DFT results

- tetragonal YScAg4 [P4/mmm, No. 123]: r2SCAN enthalpy of formation -0.3 eV atom⁻¹
- monoclinic Li5Ni7O12 [C2, No. 5]: HSE06 calculated band-gap energy 1.8 eV
- tetragonal AgPdRhF6 [P42nm, No. 102]: r²SCAN shifted to the HSE06 gap long-wavelength refractive index 2.06, high-frequency dielectric constant ε∞ 4.25, n(589 nm) 3.01, birefringence in the long-wavelength limit 0.015, optical anisotropy Δn (589 nm) 0.238, lowest photon energy with direct absorption coefficient α_dir ≥ 1 μm⁻¹ 2.00 eV
- monoclinic BiIrO4 [P21/c, No. 14]: r2SCAN theoretical density 10.2 g/cm3
- CaRh3ZnSi [P-6m2]: r2SCAN reflectance dip wavelength 600 nm, reflectance at the dip 61 %
- Ir2CuInB [P4/mmm]: r2SCAN mean net atomic charge of Ir from Bader analysis -0.59 e, mean net atomic charge of Cu from Bader analysis 0.32 e, mean net atomic charge of In from Bader analysis 0.95 e, mean net atomic charge of B from Bader analysis -0.08 e
- orthorhombic Zn2Ga [Cmcm, No. 63]: r2SCAN unscreened Drude plasma frequency ħω_p 10.05 eV, smallest principal value of unscreened ħω_p 7.79 eV, lowest bulk plasmon energy 12.92 eV, −ε1/ε2 at 633 nm 0.79, solar absorptivity of the opaque material 14 %, visible light transmission (VLT) through a 10 nm film 8 %
- Cs2CoCrS4 [Fddd]: r²SCAN+rVV10 me*[100] 2.3 mₑ, electron effective mass along b 9.7 mₑ, electron effective mass along the c axis 23 mₑ